Computed values

## EuMoO4F (space group P21/c), at 600 K
r2SCAN meta-GGA results
ω at 50% κ$_{ph}$ accumulation: 44 cm^-1
ω at 90% κ$_{ph}$ accumulation: 743 cm^-1

## Sr$_4$MgFe$_2$O$_6$S$_2$ (space group P-4m2), 300 K
r2SCAN meta-GGA results
ω at 50% κ$_{ph}$ accumulation: 69 cm^-1
ω at 90% κ$_{ph}$ accumulation: 284 cm^-1

## CuSc$_2$B$_4$O$_{10}$ (space group P2$_1$/c), 300 K
r2SCAN meta-GGA results
ω at 50% κ$_{ph}$ accumulation: 84 cm^-1
ω at 90% κ$_{ph}$ accumulation: 327 cm^-1

## Ca$_3$Ta$_2$O$_8$ (space group C2/c), 300 K
r2SCAN meta-GGA results
ω at 50% κ$_{ph}$ accumulation: 50 cm^-1
ω at 90% κ$_{ph}$ accumulation: 314 cm^-1

## Ca$_3$AsP (space group P2$_1$/c), 600 K
r²SCAN+rVV10 results
ω at 50% κ$_{ph}$ accumulation: 49 cm^-1
ω at 90% κ$_{ph}$ accumulation: 175 cm^-1

## Gd$_2$SnI$_2$ (space group P-3m1), 600 K
r²SCAN+rVV10 results
ω at 50% κ$_{ph}$ accumulation: 37 cm^-1
ω at 90% κ$_{ph}$ accumulation: 91 cm^-1

## Mg2Si (space group Fm-3m), at 300 K
r2SCAN meta-GGA results
ω at 50% κ$_{ph}$ accumulation: 130 cm^-1
ω at 90% κ$_{ph}$ accumulation: 237 cm^-1

## magnesium tetraboride (space group Pnma), 600 K
r2SCAN meta-GGA results
ω at 50% κ$_{ph}$ accumulation: 195 cm^-1
ω at 90% κ$_{ph}$ accumulation: 557 cm^-1

## YAcO2Se (space group P4mm), at 300 K
r2SCAN meta-GGA results
ω at 50% κ$_{ph}$ accumulation: 48 cm^-1
ω at 90% κ$_{ph}$ accumulation: 168 cm^-1

## Ag$_2$MnSnS$_4$ (space group I-42m), 300 K
r2SCAN meta-GGA results
ω at 50% κ$_{ph}$ accumulation: 37 cm^-1
ω at 90% κ$_{ph}$ accumulation: 138 cm^-1

## YScIrO$_6$ (space group P-31c), 600 K
r2SCAN meta-GGA results
ω at 50% κ$_{ph}$ accumulation: 62 cm^-1
ω at 90% κ$_{ph}$ accumulation: 153 cm^-1

## Rh$_2$(SeO$_3$)$_3$ (space group P6$_3$/m), 600 K
r2SCAN meta-GGA results
ω at 50% κ$_{ph}$ accumulation: 43 cm^-1
ω at 90% κ$_{ph}$ accumulation: 94 cm^-1

## Cu$_2$MgO$_4$ (space group R3m), 600 K
r2SCAN meta-GGA results
ω at 50% κ$_{ph}$ accumulation: 72 cm^-1
ω at 90% κ$_{ph}$ accumulation: 179 cm^-1

## Ta2N (space group P-31m), at 300 K
r2SCAN meta-GGA results
ω at 50% κ$_{ph}$ accumulation: 106 cm^-1
ω at 90% κ$_{ph}$ accumulation: 165 cm^-1

## CaAl$_2$Se$_4$ (space group Cccm), 600 K
r²SCAN+rVV10 results
ω at 50% κ$_{ph}$ accumulation: 53 cm^-1
ω at 90% κ$_{ph}$ accumulation: 200 cm^-1

## Ca$_5$As$_4$P$_4$ (space group C2/m), 300 K
r2SCAN meta-GGA results
ω at 50% κ$_{ph}$ accumulation: 54 cm^-1
ω at 90% κ$_{ph}$ accumulation: 141 cm^-1

## ilmenite-type cobalt metatitanate, 300 K
r²SCAN+U results
ω at 50% κ$_{ph}$ accumulation: 78 cm^-1
ω at 90% κ$_{ph}$ accumulation: 212 cm^-1

## Gd3NiAlS7 (space group P63), at 600 K
r2SCAN meta-GGA results
ω at 50% κ$_{ph}$ accumulation: 35 cm^-1
ω at 90% κ$_{ph}$ accumulation: 82 cm^-1

## VCoAs (space group Pnma), at 300 K
r2SCAN meta-GGA results
ω at 50% κ$_{ph}$ accumulation: 100 cm^-1
ω at 90% κ$_{ph}$ accumulation: 210 cm^-1

## CuBO$_2$ (space group I-42d), 300 K
r2SCAN meta-GGA results
ω at 50% κ$_{ph}$ accumulation: 107 cm^-1
ω at 90% κ$_{ph}$ accumulation: 586 cm^-1

## Ag$_2$Nb$_4$O$_{11}$ (space group Cc), 300 K
r2SCAN meta-GGA results
ω at 50% κ$_{ph}$ accumulation: 99 cm^-1
ω at 90% κ$_{ph}$ accumulation: 370 cm^-1

## GeP (space group R-3m), at 300 K
r²SCAN+rVV10 results
ω at 50% κ$_{ph}$ accumulation: 69 cm^-1
ω at 90% κ$_{ph}$ accumulation: 143 cm^-1

## AgZnIrF6 (space group P-31c), at 300 K
r2SCAN meta-GGA results
ω at 50% κ$_{ph}$ accumulation: 38 cm^-1
ω at 90% κ$_{ph}$ accumulation: 134 cm^-1

## rutile-type vanadium(II) fluoride, 300 K
r²SCAN+U results
ω at 50% κ$_{ph}$ accumulation: 99 cm^-1
ω at 90% κ$_{ph}$ accumulation: 211 cm^-1